First-principles data

Q: What does DFT (LDA) give for layered hexagonal phase of AlN containing gallium at 16.7% and gadolinium at 16.7% of the cation sites, constrained to stay flat (fully relaxed, single Al32Ga8Gd8N48 SQS) (remark: not checked against measurements)?
A: The cell length a is 3.413 Å and the lattice parameter c is 4.366 Å.

Task: estimate the DFT (LDA) result for zincblende Al0.67Sc0.33N with 8.33% of the cations replaced by Zn and 8.33% of the anions by O (fully relaxed, single Al28Sc16Zn4N44O4 SQS) (remark: not checked against measurements).
Answer: cell length a 4.506 Å

Task: estimate the DFT-PBEsol result for the 8-formula-unit perovskite BaZrO3 cell containing 1 Mg and 2 Nb in place of Zr atoms (lowest-energy configuration found, zero stress, space group P4/m, pseudocubic axes with a ≤ b ≤ c) (remark: not checked against measurements).
Answer: a-axis length 4.141 Å, b-axis length 4.141 Å, c 4.141 Å, volume per formula unit 70.99 Å^3 and mean interoctahedral B–X–B bond angle 175.1 degrees

Q: What does DFT-PBEsol give for Mn-substituted ZnO in the rocksalt structure (Mn cation-site fraction 33.3%) (fully relaxed, single Zn32Mn16O48 SQS) (remark: not checked against measurements)?
A: The cell length a is 4.317 Å.